DFT results

monoclinic KRbGd2Se2S2 (P2/m, no. 10) ((1,1) superlattice) was studied in DFT (PBEsol), where its density equals 4.893 g/cm^3, its average nearest-neighbor distance equals 2.916 Å, its unit-cell edge length a equals 7.152 Å, its b lattice parameter equals 4.134 Å, its lattice parameter c equals 7.930 Å and its cell angle beta (conventional cell) equals 106.9 degrees. tetragonal BiSbO4 (I41/a, no. 88) was studied in HSE06 hybrid DFT, where its density equals 8.044 g/cm^3, its average nearest-neighbor distance equals 1.984 Å, its unit-cell edge length a equals 5.331 Å, its lattice parameter c equals 11.47 Å and its mean interatomic distance between antimony and its 4 nearest neighbouring atoms equals 1.898 Å. Within r2SCAN meta-GGA, monoclinic CaMgPN3 (Cm, no. 8) ((2,2) superlattice) is found to have a density of 3.091 g/cm^3, an average nearest-neighbor distance of 1.833 Å, a unit-cell edge length a of 5.976 Å, a b lattice parameter of 10.34 Å, a lattice parameter c of 9.551 Å and a cell angle beta (conventional cell) of 90.29 degrees. Within r2SCAN meta-GGA, Ti2TaNbBi2 (P21/m) (2 + 2 superlattice) is found to have a density of 11.06 g/cm^3, an average nearest-neighbor distance of 2.899 Å, a unit-cell edge length a of 7.219 Å, a b lattice parameter of 3.611 Å, a lattice parameter c of 9.072 Å and a cell angle beta (conventional cell) of 90.01 degrees. Within r2SCAN meta-GGA, WB2 (R-3m) is found to have a density of 12.43 g/cm^3, an average nearest-neighbor distance of 1.936 Å, a unit-cell edge length a of 3.013 Å, a lattice parameter c of 20.95 Å and a mean interatomic distance between tungsten and its 10 nearest neighbouring atoms of 2.342 Å. Experiment gives WB2 (phase not stated) a density of 13 g/cm³. Within DFT (PBEsol), monoclinic Sc2MnFeCoAl (P2/m, no. 10) ((2,2) superlattice) is found to have a density of 5.591 g/cm^3, an average nearest-neighbor distance of 2.565 Å, a unit-cell edge length a of 4.943 Å, a b lattice parameter of 4.820 Å, a lattice parameter c of 14.29 Å and a cell angle beta (conventional cell) of 90.41 degrees. Within r2SCAN meta-GGA, CdNiSn2N4 (P2221) (2 + 2 superlattice) is found to have a density of 6.677 g/cm^3, an average nearest-neighbor distance of 2.080 Å, a unit-cell edge length a of 4.864 Å, a b lattice parameter of 9.543 Å, a lattice parameter c of 4.977 Å and a mean interatomic distance between nickel and its 4 nearest neighbouring atoms of 2.055 Å. Within DFT (PBEsol), Au2Ti (Cmcm) is found to have a density of 14.82 g/cm^3, an average nearest-neighbor distance of 2.786 Å, a unit-cell edge length a of 3.939 Å, a lattice parameter c of 4.143 Å and a mean interatomic distance between titanium and its 12 nearest neighbouring atoms of 2.855 Å. Within r2SCAN meta-GGA, monoclinic HfTiO (P2/m, no. 10) ((1,1) superlattice) is found to have a density of 9.772 g/cm^3, an average nearest-neighbor distance of 2.212 Å, a unit-cell edge length a of 5.007 Å, a b lattice parameter of 3.094 Å, a lattice parameter c of 5.316 Å and a cell angle beta (conventional cell) of 90.62 degrees. monoclinic Cu5Au5Sn2 (P2, no. 3) ((1,1) superlattice) was studied in r2SCAN meta-GGA, where its density equals 13.45 g/cm^3, its average nearest-neighbor distance equals 2.708 Å, its unit-cell edge length a equals 5.405 Å, its b lattice parameter equals 4.711 Å, its lattice parameter c equals 7.489 Å and its cell angle beta (conventional cell) equals 94.25 degrees. Within DFT (PBEsol), monoclinic Fe3CoPt2 (P2/m, no. 10) is found to have a density of 13.55 g/cm^3, an average nearest-neighbor distance of 2.472 Å, a unit-cell edge length a of 4.395 Å, a b lattice parameter of 2.707 Å, a lattice parameter c of 6.397 Å and a cell angle beta (conventional cell) of 96.83 degrees. Within HSE06 hybrid DFT, monoclinic LaAgO2 (P2/c, no. 13) is found to have a density of 6.327 g/cm^3, an average nearest-neighbor distance of 2.246 Å, a unit-cell edge length a of 3.817 Å, a b lattice parameter of 8.597 Å, a lattice parameter c of 5.790 Å and a cell angle beta (conventional cell) of 129.6 degrees. Within r2SCAN meta-GGA, orthorhombic TiWRu6Al4 (Pmma, no. 51) ((2,2) superlattice) is found to have a density of 9.492 g/cm^3, an average nearest-neighbor distance of 2.585 Å, a unit-cell edge length a of 4.279 Å, a b lattice parameter of 3.042 Å, a lattice parameter c of 25.43 Å and a mean interatomic distance between titanium and its 8 nearest neighbouring atoms of 2.631 Å. orthorhombic ZrTa3AlSn (Aem2, no. 39) ((1,1) superlattice) was studied in r2SCAN meta-GGA, where its density equals 11.29 g/cm^3, its average nearest-neighbor distance equals 2.737 Å, its unit-cell edge length a equals 9.330 Å, its b lattice parameter equals 5.426 Å, its lattice parameter c equals 9.058 Å and its mean interatomic distance between tin and its 10 nearest neighbouring atoms equals 2.845 Å. Within r2SCAN meta-GGA, Ta2NiRh (P2/m) (2 + 2 superlattice) is found to have a density of 14.53 g/cm^3, an average nearest-neighbor distance of 2.658 Å, a unit-cell edge length a of 4.761 Å, a b lattice parameter of 2.793 Å, a lattice parameter c of 8.999 Å and a cell angle beta (conventional cell) of 90.01 degrees. monoclinic Hf2ZrSnS7Te (Pm, no. 6) ((2,2) superlattice) was studied in r²SCAN+D3(BJ), where its density equals 5.314 g/cm^3, its average nearest-neighbor distance equals 2.562 Å, its unit-cell edge length a equals 6.433 Å, its b lattice parameter equals 3.658 Å, its lattice parameter c equals 24.41 Å and its cell angle beta (conventional cell) equals 90.20 degrees. Within r²SCAN+D3(BJ), TaNbS4 (R3m) (1 + 1 superlattice) is found to have a density of 5.787 g/cm^3, an average nearest-neighbor distance of 2.468 Å, a unit-cell edge length a of 3.343 Å, a lattice parameter c of 35.77 Å, a mean interatomic distance between tantalum and its 6 nearest neighbouring atoms of 2.470 Å and a mean interatomic distance between niobium and its 6 nearest neighbouring atoms of 2.466 Å. V6GaNi (Pm-3) (1 + 1 superlattice) was studied in r2SCAN meta-GGA, where its density equals 6.935 g/cm^3, its average nearest-neighbor distance equals 2.374 Å, its unit-cell edge length a equals 4.702 Å, its mean interatomic distance between nickel and its 12 nearest neighbouring atoms equals 2.615 Å and its mean interatomic distance between gallium and its 12 nearest neighbouring atoms equals 2.642 Å. tetragonal TiIr2Cu (P4/mmm, no. 123) was studied in r2SCAN meta-GGA, where its density equals 14.96 g/cm^3, its average nearest-neighbor distance equals 2.656 Å, its unit-cell edge length a equals 3.917 Å, its lattice parameter c equals 3.587 Å and its mean interatomic distance between titanium and its 12 nearest neighbouring atoms equals 2.694 Å. orthorhombic LaYIr2As2 (Pmm2, no. 25) ((2,2) superlattice) was studied in r2SCAN meta-GGA, where its density equals 9.958 g/cm^3, its average nearest-neighbor distance equals 2.664 Å, its unit-cell edge length a equals 4.114 Å, its b lattice parameter equals 4.126 Å, its lattice parameter c equals 14.97 Å and its mean interatomic distance between lanthanum and its 12 nearest neighbouring atoms equals 3.211 Å. monoclinic ZrTiPt2Si4 (C2/m, no. 12) ((2,2) superlattice) was studied in r2SCAN meta-GGA, where its density equals 8.359 g/cm^3, its average nearest-neighbor distance equals 2.448 Å, its unit-cell edge length a equals 17.98 Å, its b lattice parameter equals 3.674 Å, its lattice parameter c equals 7.719 Å and its cell angle beta (conventional cell) equals 90.01 degrees. hexagonal Fe2Co2PtNi (P6mm, no. 183) ((1,1) superlattice) was studied in DFT (PBEsol), where its density equals 11.57 g/cm^3, its average nearest-neighbor distance equals 2.366 Å, its unit-cell edge length a equals 4.024 Å, its lattice parameter c equals 4.948 Å, its mean interatomic distance between cobalt and its 11 nearest neighbouring atoms equals 2.516 Å and its mean interatomic distance between iron and its 11 nearest neighbouring atoms equals 2.522 Å. Within rev-vdW-DF2, trigonal SnTeSe (P3m1, no. 156) ((3,3) superlattice) is found to have a density of 6.350 g/cm^3, an average nearest-neighbor distance of 2.879 Å, a unit-cell edge length a of 4.009 Å, a mean interatomic distance between selenium and its 3 nearest neighbouring atoms of 2.797 Å and a mean interatomic distance between tellurium and its 3 nearest neighbouring atoms of 2.991 Å. Within DFT (PBEsol), tetragonal Fe2Co4ZnSi (P4/nmm, no. 129) ((2,2) superlattice) is found to have a density of 8.436 g/cm^3, an average nearest-neighbor distance of 2.388 Å, a unit-cell edge length a of 3.930 Å, a lattice parameter c of 11.24 Å, a mean interatomic distance between zinc and its 8 nearest neighbouring atoms of 2.444 Å and a mean interatomic distance between silicon and its 8 nearest neighbouring atoms of 2.388 Å. Ta4Nb2Mo3W3 (R-3m) (2 + 2 superlattice) was studied in r2SCAN meta-GGA, where its density equals 13.85 g/cm^3, its average nearest-neighbor distance equals 2.784 Å, its unit-cell edge length a equals 5.269 Å, its lattice parameter c equals 52.33 Å, its mean interatomic distance between molybdenum and its 6 nearest neighbouring atoms equals 2.637 Å and its mean interatomic distance between tungsten and its 6 nearest neighbouring atoms equals 2.648 Å. orthorhombic Ti4CN (Pmma, no. 51) ((2,2) superlattice) was studied in r2SCAN meta-GGA, where its density equals 4.630 g/cm^3, its average nearest-neighbor distance equals 2.077 Å, its unit-cell edge length a equals 4.184 Å, its b lattice parameter equals 4.185 Å, its lattice parameter c equals 8.911 Å and its mean interatomic distance between nitrogen and its 6 nearest neighbouring atoms equals 2.086 Å. orthorhombic ordered Zn0.5Cd0.5As2 (F222, no. 22) ((1,1) superlattice) was studied in DFT (PBEsol), where its density equals 5.822 g/cm^3, its average nearest-neighbor distance equals 2.502 Å, its unit-cell edge length a equals 4.517 Å, its b lattice parameter equals 10.72 Å, its lattice parameter c equals 11.24 Å and its mean interatomic distance between cadmium and its 4 nearest neighbouring atoms equals 2.702 Å. Within r2SCAN meta-GGA, orthorhombic Ta2Zn3Pt3 (Pmc21, no. 26) ((2,2) superlattice) is found to have a density of 15.30 g/cm^3, an average nearest-neighbor distance of 2.653 Å, a unit-cell edge length a of 9.126 Å, a b lattice parameter of 5.499 Å, a lattice parameter c of 4.944 Å and a mean interatomic distance between zinc and its 12 nearest neighbouring atoms of 2.796 Å. monoclinic CrIrCo (P21/m, no. 11) was studied in r2SCAN meta-GGA, where its density equals 14.15 g/cm^3, its average nearest-neighbor distance equals 2.496 Å, its unit-cell edge length a equals 4.456 Å, its b lattice parameter equals 4.082 Å, its lattice parameter c equals 4.492 Å and its cell angle beta (conventional cell) equals 119.5 degrees. tetragonal PtSiGe (P4/nmm, no. 129) ((1,1) superlattice) was studied in r2SCAN meta-GGA, where its density equals 9.595 g/cm^3, its average nearest-neighbor distance equals 2.525 Å, its unit-cell edge length a equals 4.134 Å, its lattice parameter c equals 5.991 Å, its mean interatomic distance between silicon and its 4 nearest neighbouring atoms equals 2.465 Å and its mean interatomic distance between germanium and its 4 nearest neighbouring atoms equals 2.647 Å. Within r2SCAN meta-GGA, Sc4Ru2LiCu (P4/mmm) (1 + 1 superlattice) is found to have a density of 5.551 g/cm^3, an average nearest-neighbor distance of 2.792 Å, a unit-cell edge length a of 4.574 Å, a lattice parameter c of 6.470 Å, a mean interatomic distance between copper and its 8 nearest neighbouring atoms of 2.783 Å and a mean interatomic distance between lithium and its 8 nearest neighbouring atoms of 2.819 Å. orthorhombic MnVFeSi (Pmm2, no. 25) ((4,4) superlattice) was studied in DFT (PBEsol) (remark: doubtful), where its density equals 6.902 g/cm^3, its average nearest-neighbor distance equals 2.441 Å, its unit-cell edge length a equals 4.003 Å, its b lattice parameter equals 4.008 Å, its lattice parameter c equals 11.38 Å and its mean interatomic distance between manganese and its 8 nearest neighbouring atoms equals 2.462 Å.